DFT results

ordered Cd0.8Zn0.2S [Cmc2_1] was studied in DFT-r2SCAN, where its formation energy from the elements equals -0.84 eV per atom.

Within DFT-HSE06, Lu2(CN2)3 [R32] is found to have a formation energy from the elements of -0.77 eV per atom.

TlLaS2 [R-3m] was studied in DFT-r2SCAN, where its formation energy from the elements equals -1.75 eV per atom.

Zr3O [Cmmm] was studied in DFT-r2SCAN, where its formation energy from the elements equals -1.52 eV per atom.

ScCoRu [Imma] was studied in revTPSS, where its formation energy from the elements equals -0.32 eV per atom.

SrNi5As3 [Cmcm] was studied in DFT-r2SCAN, where its formation energy from the elements equals -0.56 eV per atom.

Sc2BiAs [R-3m] was studied in r2SCAN+rVV10, where its formation energy from the elements equals -1.21 eV per atom.

zircon-type YAsO4 [I4_1/amd] was studied in DFT-r2SCAN, where its formation energy from the elements equals -2.61 eV per atom.

LaPd2Al3 [P6/mmm] was studied in DFT-r2SCAN, where its formation energy from the elements equals -0.88 eV per atom.

Within r2SCANh, Li2CdTiO4 [P2/c] is found to have a formation energy from the elements of -2.42 eV per atom.

Ac5GeTe4 [I4/m] was studied in DFT-PBEsol, where its formation energy from the elements equals -1.42 eV per atom.

V3Zn [Pm-3n] was studied in DFT-PBEsol, where its formation energy from the elements equals 0.02 eV per atom.

PbIn2O5 [Pnma] was studied in DFT-r2SCAN, where its formation energy from the elements equals -1.40 eV per atom.

Li7W5O16 [P1] was studied in r2SCAN+U+rVV10, where its formation energy from the elements equals -2.23 eV per atom.

Within r2SCAN+rVV10, Sr2SbBr [R-3m] is found to have a formation energy from the elements of -1.70 eV per atom.

Dy3GaS6 [Cmc21] was studied in r2SCAN+rVV10, where its formation energy from the elements equals -2.04 eV per atom.